Simulation summary

Calculations on an orthorhombic NbB(001)/fcc Cu(111) stack with r2SCAN+rVV10 yield a work of separation of 3.55 J/m², a shortest distance across of 2.14 Å and a contact potential of -1.40 eV.

Calculations on a hexagonal WN(101̄0)/orthorhombic Sc₂Te₃(001) stack with r2SCAN+rVV10 (remark: this method failed a lab check: work of separation) yield a work of separation of 0.424 J/m².

Calculations on an orthorhombic Ca₃GeO(110)/orthorhombic SrZnO₂(001) stack, coincidence cell 2 with r2SCAN+rVV10 yield a work of separation of 2.17 J/m², a shortest distance across of 2.01 Å and an interface dipole of 0.863 eV.

With r2SCAN+rVV10, we obtain for a hexagonal Zn(0001)/trigonal Sc₂C(0001) stack a work of separation of 2.17 J/m², a shortest distance across of 2.82 Å and a contact potential of 0.0626 eV.

Calculations on a tetragonal AgAuF₄(112)/monoclinic PbTi₃O₇(001) stack with r2SCAN+rVV10 yield a work of separation of 0.847 J/m², a shortest distance across of 2.18 Å and an interface dipole of 0.215 eV.

Calculations on a bct In(001)/NaCl-type HgPo(100) stack with r2SCAN+rVV10 yield a work of separation of 0.889 J/m², a shortest distance across of 3.05 Å and a contact potential of -0.785 eV.

Calculations on Fm-3m Pd(111) on P4/mmm FePt(101) with r2SCAN+rVV10 yield a work of separation of 4.25 J/m², a shortest distance across of 2.66 Å and a contact potential of 0.606 eV.

With r2SCAN+rVV10, we obtain for Fm-3m ZrO2(110) on Fm-3m KBr(100) a work of separation of 0.409 J/m², a shortest distance across of 2.68 Å and an interface dipole of 0.361 eV.

With r2SCAN+rVV10, we obtain for a cubic Cs₂SnCl₆(110)/cubic PbSe(110) stack a work of separation of 0.169 J/m², a shortest distance across of 3.31 Å and an interface dipole of -0.0676 eV.

Calculations on Pbam PbZrO3(011) on Pnma GeS(100) with r2SCAN+rVV10 yield a work of separation of 0.455 J/m², a shortest distance across of 1.98 Å and an interface dipole of -0.545 eV.

With r2SCAN+rVV10, we obtain for an orthorhombic BaNb₂O₆(021)/cubic Si(100) stack a work of separation of 1.63 J/m², a shortest distance across of 1.65 Å and an interface dipole of -1.65 eV.

With r2SCAN+rVV10, we obtain for a B2 PrCd(100)/cubic TiN(100) stack a work of separation of 1.64 J/m², a shortest distance across of 2.53 Å and a contact potential of 0.171 eV.

With r2SCAN+rVV10, we obtain for a tetragonal InBi(001)/orthorhombic Si₂CN₄(100) stack (remark: this method failed a lab check: work of separation) a work of separation of 0.356 J/m².

Calculations on a cubic Laves phase NdMg₂(110)/cubic Pd₁₃Te₃(110) stack with r2SCAN+rVV10 yield a work of separation of 3.25 J/m², a shortest distance across of 2.48 Å and a contact potential of -1.78 eV.

With r2SCAN+rVV10, we obtain for a cubic Fe(110)/full-Heusler Co₂FeGa(110) stack a work of separation of 5.50 J/m², a shortest distance across of 2.41 Å and a contact potential of 0.339 eV.

Calculations on P-3m1 PtSe2(0001) on P42/mnm CoGa3(100) with r2SCAN+rVV10 yield a work of separation of 0.882 J/m², a shortest distance across of 2.30 Å and a contact potential of 0.734 eV.